{"compound": "Hf2 N5 Ti3(001) slab", "space_group": "Immm, no. 71", "system": "slab thickness = 15.3 Å", "method": "PBEsol", "surface energy σ [J/m²]": 3.16}
{"compound": "Al2 Nb1 Ni1(100) slab", "space_group": "I4̄m2, no. 119", "system": "slab thickness = 5.7 Å", "method": "r2SCAN", "remark": "doubtful: it includes the strain energy of another functional's geometry", "surface energy σ [J/m²]": 2.02}
{"compound": "Al1 Ga1 In1 P3(010) slab", "space_group": "Imm2, no. 44", "system": "slab thickness = 4.0 Å", "method": "r2SCAN+rVV10", "remark": "doubtful: it includes the strain energy of another functional's geometry", "surface energy σ [J/m²]": 0.81}
{"compound": "Pb2 Se1 Te1(112̄0) slab", "space_group": "R3̄m, no. 166", "system": "slab thickness = 6.8 Å", "method": "LDA", "surface energy σ [J/m²]": 0.62}
{"compound": "δ-tungsten mononitride(112̄0) slab", "system": "slab thickness = 7.2 Å", "method": "PET-OMat-S (machine-learned potential)", "surface energy σ [J/m²]": 1.80}
{"compound": "TiVS2", "space_group": "Pmc21", "system": "(010) surface, 11.6 Å film", "method": "PET-MAD-S 1.6 (machine-learned potential)", "surface energy σ [J/m²]": 1.72}
{"compound": "NbN", "space_group": "I41md", "system": "(110) surface, 4.1 Å film", "method": "r2SCAN", "surface energy σ [J/m²]": 2.84}
{"compound": "PdNiSi2", "space_group": "P21", "system": "(100) surface, 9.0 Å film", "method": "PBE", "remark": "doubtful: it includes the strain energy of another functional's geometry", "surface energy σ [J/m²]": 0.71}
{"compound": "C54 TiGe2", "space_group": "Fddd", "system": "(010) surface, 10.7 Å film", "method": "LDA", "remark": "doubtful: it includes the strain energy of another functional's geometry", "surface energy σ [J/m²]": 1.64}
{"compound": "Fe5Co2", "space_group": "C2/m", "system": "(110) surface, 3.8 Å film", "method": "PET-OMat-S (machine-learned potential)", "surface energy σ [J/m²]": 2.54}
{"compound": "Hf1 Ni1 Si4(112̄0) slab", "space_group": "R3̄m, no. 166", "system": "slab thickness = 3.7 Å", "method": "PBEsol", "surface energy σ [J/m²]": 1.64}
{"compound": "BaAl2Si2", "space_group": "Pnma", "system": "(010) surface, 8.5 Å film", "method": "WC", "remark": "doubtful: it includes the strain energy of another functional's geometry", "surface energy σ [J/m²]": 0.94}
{"compound": "C2 Mo1 Si1(112̄0) slab", "space_group": "P6₃mc, no. 186", "system": "slab thickness = 6.2 Å", "method": "PET-OMAD-S (machine-learned potential)", "surface energy σ [J/m²]": 1.97}
{"compound": "scheelite-type silver perrhenate(001) slab", "system": "slab thickness = 11.3 Å", "method": "r2SCAN", "surface energy σ [J/m²]": 0.28}
{"compound": "Si4 Ta1 Ti1(001) slab", "space_group": "P2/c, no. 13", "system": "slab thickness = 4.1 Å", "method": "PBEsol", "surface energy σ [J/m²]": 2.49}
{"compound": "CuAl2-type AgIn₂(101) slab", "system": "slab thickness = 4.4 Å", "method": "PW91", "remark": "doubtful: it includes the strain energy of another functional's geometry", "surface energy σ [J/m²]": 0.59}